First-principles data

We ran r2SCAN meta-GGA on a Ni_Co⁰ center in Al2 Co1 Ni1 (P2₁) (32-site supercell, all Δμ = 0 relative to the elemental phases) and found that its defect formation enthalpy ΔHf is -0.64 eV.

Experimentally, Nb2O5 (phase not stated) has an electron affinity of 4.25 eV. When the niobia(010) surface (Pmmn) (film 12.9 angstroms in thickness) is calculated with DFT-LDA, the EA is 4.79 eV.

When a sheet of Ge1 Se4 Sn2 Te2 is calculated with HSE06+D3(BJ), the theoretical VBM–CBM gap is 0.00 eV.

We ran DFT (PBE) on the indium(III) nitride(112̄0) surface (film 3.6 angstroms in thickness) and found that its average nearest-neighbour interatomic distance is 2.073 Å, its film thickness (nucleus to nucleus) is 1.839 Å and its minimum distance between any two atoms is 2.073 Å.

We ran MACE-MPA-0 (machine-learned potential) on the Ge2 Ni1 Pd1(100) surface (Pmn2₁) (film 3.5 angstroms in thickness) and found that its surface energy γ is 0.95 J m-2.

We ran SevenNet-0+D3(BJ) (machine-learned potential) on the (010) surface of Al2GeSiO7 (Cm) (7.8 Å film) and found that its surface energy γ is 1.79 J m-2.

We ran DFT (PBE) on the Co2 Fe1 Si1(110) surface (Fm3̄m) (film 7.8 angstroms in thickness) and found that its theoretical VBM–CBM gap is 0.00 eV.

Experimentally, TiO2 (Pbca) has a band gap of 3.0 eV (brookite). When brookite (titania) is calculated with optB88-vdW, the theoretical direct band gap is 2.347 eV.

We ran revPBE on a W_Zr⁰ center in C15 ZrW₂ (24-atom supercell) and found that its electronic DOS in a window of about ±0.4 eV centered on the Fermi energy is 0.490 states/eV per atom.

We ran DFT (PBEsol) on InGaAsP (I212121) and found that its mass density is 5.036 g/cm³, its average nearest-neighbour interatomic distance is 2.444 Å, its lattice parameter a is 5.748 Å, its b-axis length is 5.752 Å, its unit-cell parameter c is 11.59 Å and its mean nearest-neighbour (NN) distance of phosphorus for a coordination number of 4 is 2.458 Å.

When a Bi_Se center (site 3 of 3) in a sheet of ordered Sb₂Se₁.₅Te₁.₅ (substituted fraction x = 1/6) is calculated with r2SCAN meta-GGA, the lattice parameter a is 4.179 Å, the b-axis length is 7.228 Å, the vertical height h between the lowest and highest atoms is 7.310 Å, the average of the 3 shortest interatomic distances from the doping site is 3.004 Å and the change in the in-plane area per atom is 0.578 %.

When the cobalt monoboride(001) surface (Pnma) (film 5.8 angstroms in thickness) is calculated with DFT-LDA (remark: doubtful: it includes the strain energy of another functional's geometry), the surface energy γ is 3.74 J m-2.

We ran MACE-MPA-0 (machine-learned potential) on a Hᵢ⁰ center in zinc-blende gallium(III) nitride (F4̄3m) (32-atom cell, N-rich growth conditions) and found that its defect formation enthalpy ΔHf is 1.34 eV.

When the niobium monophosphide(110) surface (I4₁md) (film 5.9 angstroms in thickness) is calculated with r2SCAN meta-GGA, the surface energy γ is 2.25 J m-2.

We ran DFT-LDA on the ordered Hf₀.₇₅Zr₀.₂₅N(100) surface (Imm2) (film 7.8 angstroms in thickness) and found that its surface energy γ is 3.11 J m-2.

We ran MS2 on a Br_S center in dihafnium sulfide (P6₃/mmc) (substituted fraction x = 1/8) (remark: doubtful: it includes the strain energy of another functional's geometry) and found that its ΔE_sub is 2.65 eV.

We ran rSCAN on Pt substituting for Ni in C15 HfNi2 (Fd-3m) (1 in 16) and found that its electronic DOS in a window of about ±0.4 eV centered on the Fermi energy is 0.673 states/eV per atom.

We ran DFT (PBE) on the cobalt monoarsenide(010) surface (Pnma) (film 5.2 angstroms in thickness) and found that its net magnetic moment μ is 0.18 μB/atom.

We ran PBE+D4 on the wurtzite boron monophosphide(112̄0) surface (P6₃mc) (film 4.8 angstroms in thickness) and found that its EA is 5.60 eV.

When SnGe3SeSTe2 (Pm) is calculated with DFT (PBE), the electron effective mass is 0.37 m_0.

When the Pd1 Sn1 Th1(110) surface (F4̄3m) (film 9.5 angstroms in thickness) is calculated with DFT (PBEsol), the EA is 3.36 eV.

When Li1 Na1 Nb1 O6 Ta1 (R3) is calculated with HSE06@PBE, the theoretical VBM–CBM gap is 6.16 eV.

When a neutral Al vacancy in spinel CdAl2O4 (Fd-3m) (28-atom cell) is calculated with DFT (PBE), the average outward movement of the atoms coordinating the defect site is 0.271 Å and the max. displacement of host atoms is 0.336 Å.

We ran DFT-LDA on the (100) surface of NaLaCd4P4 (P2/m) (21.0 Å film) (remark: doubtful: it includes the strain energy of another functional's geometry) and found that its surface energy γ is 0.64 J m-2.